Calculated properties

Crystal; System; Functional; Remark; Result
substitutional Cl at the O site in amorphous InGaZnO4; Fermi level at the conduction band minimum, against ½Cl2 and ½O2; HISS; "a learned potential made the glass; not checked against measurements"; standard deviation over sites of the formation energy (charge +1) 0.65 eV
OH-terminated amorphous Al2O3 (7.2 OH nm⁻²); "bis(cyclopentadienyl)dihydridomolybdenum adsorbed on a full inhibitor layer of (dimethylamino)trimethylsilane (bound by SiMe3(NMe2) + H* → SiC3H9* + C2H7N; 2.7 per nm²), less one molecule per cell,, 1.11 nm² cell, gas at 10 Pa"; transition-state theory on ωB97M-V//r²SCAN+rVV10; "not checked against measurements; one patch of a glass that a learned potential made; the slab has a lower form; with estimated vibrations"; log10 of the equilibrium fractional coverage by the intact molecule, ignoring reactions (250 °C) -4.3
non-crystalline In–Ga–Zn oxide with [In]:[Ga]:[Zn] = 2:1:1; "O atom (bonded to 3 In and 1 Ga; 3.05 Å from the defect) at an O vacancy holding one H (charge -1; as H on metal; the missing O was bonded to 1 In, 1 Ga and 2 Zn; nearest metals In at 1.8 Å, Zn at 2.0 Å, Zn at 2.3 Å, Ga at 2.7 Å and Ga at 3.5 Å)"; HSE06 on r²SCAN geometries; "such values missed their lab check; a learned potential made the glass; it may ionize in a larger cell; metals trap two of the electrons, and in HSE06 such forms are almost never as stable as charge +1"; quadrupole coupling C_Q of ¹⁷O -3.02 MHz
slab model of the orthorhombic Pca21 ZrO2 (011) surface (free-standing, 8 cation layers); polar axis c, with 1 × (O replaced by N on the positive face and H⁺ added on the negative face) per 38 Å² cell; PBEsol on r²SCAN+rVV10 geometries; not checked against measurements; "surface energy (mean of both faces, relative to the crystal and free NH3 and H2O at 0 K) 1.66 J/m2; energy relative to the bulk monoclinic (P21/c) phase and free NH3 and H2O at 0 K 542.5 meV per cation; energy of the crystal that it was cut from relative to the bulk monoclinic (P21/c) phase 52.3 meV per cation"
Hf_Rh in the outermost atomic layer of Rh(111); -; rev-vdW-DF2; this method missed its lab check on pure metals; "substitution energy (Hf taken from solid Hf, Rh returned to solid Rh) -2.63 eV; segregation energy (from the like site 4.3 Å deep, negative if this site is favored) -0.21 eV"
t-phase (P42/nmc) ZrO2 with Si dopants on 3.12% of cation sites and non-charge-compensating vacancies on 1.56% of O sites; stress-free, one quasi-random Zr31SiO63 cell; r²SCAN+rVV10; this method missed its lab check; energy relative to the polar Pca21 phase -7.5 meV per formula unit
the reaction Ti(N(CH3)2)* → Ti* + N(CH3)2* on N/Ti-terminated TiN(100); -; rev-vdW-DF2; this method puts whole depositions too far uphill; reaction energy (each species adsorbed separately) 1.16 eV
loss of one H atom from adsorbed SiHCH3 to the Co(0001) surface, leaving SiCH3* and H*; -; RPBE//rev-vdW-DF2; -; activation barrier from the adsorbed reactant 0.02 eV
gas-phase dissociative ionization e⁻ + IrMeCl → IrMe + Cl⁺ + 2 e⁻; -; PBE0-D3(BJ)//ωB97X-D3(BJ); "not checked against measurements; a ground state's spin is unsure"; thermochemical threshold energy at 0 K 16.38 eV
electron-induced loss of a singly charged fluorine cation from gas-phase SiHF2I leaving neutral SiHFI and 2 free electrons; -; r²SCAN-D4//ωB97X-D3(BJ); not checked against measurements; thermochemical threshold energy at 0 K 24.02 eV
Si-F cleavage reaction between the OH⁻ anion and halogen-etched silicon in aqueous media (cluster model: Si(SiH3)3-F); 2 further explicit waters, etchant at 1 mol/L, associative path; PBE0-D3(BJ)/SMD//B3LYP-D4; this method missed its lab check; "Gibbs energy of the reactant complex relative to the separated reactants (25 °C) 34.2 kJ/mol; Gibbs energy of the intermediate relative to the separated reactants (adduct, 25 °C) -19.1 kJ/mol; Gibbs energy of the second transition state relative to the separated reactants (Si-F breaks, 25 °C) -8.0 kJ/mol; Gibbs energy of the product complex relative to the separated reactants (25 °C) -49.6 kJ/mol"
3C-silicon carbide; boron atom occupying a silicon lattice site, charge -1, no free-carrier scattering; HSE06 (partly with r²SCAN force constants) + T-matrix and Boltzmann transport; "the same calculation in r2SCAN missed its lab check on dopants that give free carriers; the defect's scattering is probably a little low"; "lattice thermal conductivity at 300 K (1e17 defects/cm³) 541 W/(m K); lattice thermal conductivity at 300 K (1e18 defects/cm³) 540 W/(m K); lattice thermal conductivity at 300 K (1e19 defects/cm³) 525 W/(m K); lattice thermal conductivity at 300 K (1e20 defects/cm³) 438 W/(m K); lattice thermal conductivity at 300 K (1e21 defects/cm³) 255 W/(m K)"